[binary-encounter-Bethe (BEB) theory on G0W0 levels//ωB97X-D3(BJ)] gaseous SnH2Me, name: dihydrido(methyl)tin (remark: not checked against measurements): electron-impact total ionization cross section (TICS) at 70 eV = 8.62 Å², electron-impact total ionization cross section (TICS) at 100 eV = 7.95 Å², electron-impact total ionization cross section (TICS) at 200 eV = 5.84 Å², electron-impact total ionization cross section (TICS) at 500 eV = 3.24 Å², electron-impact total ionization cross section (TICS) at 1000 eV = 1.91 Å²
[r2SCAN + T-matrix and Boltzmann transport] wurtzite beryllium oxide, substitutional Ga on the Be site, defect charge -1, conc. 1E20 cm-3, w/o free-carrier scattering, directional avg. (remark: this method missed its lab check on dopants that give free carriers; the defect's scattering is probably a little low): lattice thermal conductivity κL at 200 K = 126 W/m-K, lattice thermal conductivity κL at 400 K = 95.6 W/m-K, lattice thermal conductivity κL at 600 K = 74.6 W/m-K
[GGA-PBEsol] Si(110) surface with all other sites capped by H, band of the bend of SiH bonded to three Si (4 modes per cell) beside the reacting site before the step PH3(g) → PH2* + H* (at two bonded surface atoms (bare Si and bare Si)), cell area 1.3 nm²: intensity-weighted band centre (harmonic) = 590 cm^-1
[RPBE//rev-vdW-DF2] CH3C(CH)N* on Al/Cu-terminated θ-CuAl2(101) (remark: the same calculation in rev-vdW-DF2 missed its lab check; the surface itself rearranges): formation energy relative to CH4(g), NH3(g) and H2(g) = 4.00 eV
[r²SCAN] A-lanthana, Zr-H pair (Zr_{La}–H_{i}), charge 0, C1 but nearly Cs symmetry, local vibrational mode: the 5th highest of 5, mostly of atoms other than the defect's H (remark: the structure may be metastable in r2SCAN; may lie within the host's longitudinal optical band): squared amplitude of the normalised mass-weighted eigenvector on one O atom at a distance of 2.58 Å from the defect H = 0.10, largest single-atom fractional contribution to the kinetic energy of the mode among 3 nearby oxygen atoms = 0.09, squared amplitude of the normalised mass-weighted eigenvector on one O atom at a distance of 2.55 Å from the defect H = 0.09, squared amplitude of the normalised mass-weighted eigenvector on one O atom at a distance of 2.57 Å from the defect H = 0.09, squared amplitude of the normalised mass-weighted eigenvector on one O atom at a distance of 2.54 Å from the defect H = 0.07, squared amplitude of the normalised mass-weighted eigenvector on one O atom at a distance of 2.63 Å from the defect H = 0.06
[rev-vdW-DF2] H-adatom-decorated Co_Mo in isolated 1L 2H-MoS2 (remark: such values missed their lab check): (0/-) CTL above the VBM = 1.28 eV, (0/-) CTL below the CBM = 0.44 eV, defect level ε(0/-1) with respect to the vacuum level = -4.88 eV, (-/2-) CTL above the VBM = 2.24 eV, (-/2-) CTL below the CBM = -0.51 eV, defect level ε(-1/-2) with respect to the vacuum level = -3.92 eV
[r²SCAN] Mo2C (space group Pbcn), Ga on C's site (remark: not checked against measurements): heat of solution of gallium (references: bulk Ga, diamond-phase carbon) = 4.50 eV
[HSE] sapphire (aluminum oxide), interstitial Rh, charge 0, spin 1/2, about C1 symmetry, nucleus: O with 3 Al at 1.82 to 1.93 Å and 1 Rh at 2.03 Å, 2.03 Å from the atom with the most spin: p-orbital spin population in the atom's PAW sphere = 0.039 electrons
[ωB97M-V/SMD//B3LYP-D4] aqueous-phase Si–O bond scission by H3PO4 + H3O⁺ in the SiO2 model cluster Si(OH)3-OSiH3, extra explicit H2O: 3, etchant: 1 mol/L, preassociated, mechanism: associative (remark: this method missed its lab check): G_rel of the product complex (25 °C, reference: infinitely separated reactants) = 39.0 kJ mol⁻¹
[RPBE on r2SCAN geometries] TiSi (space group Pnma), Al migration by the vacancy mechanism, on Si's site, paired with a vacancy of Si, axes b < c < a (remark: the same calculation in r2SCAN missed its lab check): extrinsic diffusion activation energy (fixed vacancy concentration) = 2.79 eV
[rev-vdW-DF2] splitting of chemisorbed CH3NHCH2CH2N(CH3)CH3 into adsorbed CH3N(CH3)CH2CH2NCH3 and a hydrogen adatom on Al-terminated Ni2Al3(10-11): breaking N-H bond distance at the TS = 1.49 angstrom, imaginary frequency of the transition state (magnitude, rigid slab) = 1338 cm^-1, q_Bader(ads) at the TS = -1.01 e, ZPE difference between transition state and initial state = -0.23 eV
[r2SCAN+rVV10] a single Fe adatom at a close-packed step of Ag(100) (remark: the adatom is metastable, as it's lower once it enters or rearranges the surface): distance to the nearest Ag atom at the step's foot = 2.60 angstrom, Bader charge at the step's foot = 0.39 e, magnitude of the Hirshfeld-partitioned spin moment at the step foot = 3.38 Bohr magnetons
[r2SCAN+rVV10] initially bare Ru(10-10), after adsorbing 4.4 Cl per nm², reaction Cl(g) → Cl(surface), 0.92 nm² cell (remark: this method missed its lab check; its electronic state is in doubt; r2SCAN+rVV10's magnetism here may be an artefact): mean energy of reaction for building up this coverage from zero = -4.16 eV
[HSE] polar o-HfO2 co-doped on the cation sublattice with Y (9.38%) and V (9.38%), σ = 0, single SQS configuration, Hf26Y3V3O64 (remark: the polar phase is strongly distorted; linear only in small fields; functionals disagree widely): ⟨ε^S⟩, static relative permittivity = 28.8, εa at fixed strain (static, long axis) = 23.2, εb at fixed strain (static) = 30.1, polar-axis (c) static dielectric constant, strain-clamped = 33.1
[HSE06 ΔSCF on r2SCAN geometries] amorphous In-Ga-Zn oxide (In:Ga:Zn = 4:2:3), Ga atom (neighbours O at 1.84, 1.86 and 1.89 Å; H at 1.52 Å; nearest metal In at 3.05 Å; 1.52 Å from the defect) at an O vacancy with one H 2.2 Å away (charge -1; as H on metal; the missing O was bonded to 2 In and 2 Ga; the metals nearest to the vacant site are In at 1.5 Å, Zn at 1.7 Å, In at 2.3 Å, Ga at 2.8 Å and Ga at 3.7 Å) (remark: not checked against measurements; a learned potential made the glass; metals trap two of the electrons, and in HSE06 such forms are almost never as stable as charge +1; without the cell's charged background, about 0.2 eV higher per unit of positive charge): ΔEB(Ga 2p) with respect to the pristine-film Ga average = -0.10 eV
[r2SCAN ΔSCF] amorphous In-Ga-Zn oxide (In:Ga:Zn = 1:1:4), Ga atom (neighbours O at 1.83, 1.85 and 1.87 Å; H at 1.63 Å; nearest metal Zn at 2.97 Å; 1.63 Å from the defect) at an O vacancy holding two H (charge 0; as two H on metals; the missing O was bonded to 1 In, 1 Ga and 2 Zn; nearest metals Ga at 1.8 Å, Zn at 2.1 Å, In at 2.4 Å, Zn at 2.6 Å and Ga at 3.3 Å) (remark: not checked against measurements; a learned potential made the glass): ΔEB(Ga 2p) with respect to the pristine-film Ga average = 0.32 eV